DFT-LDA predicts that SiSn (space group P-6m2) has an elastic Debye temperature of 335.1 K.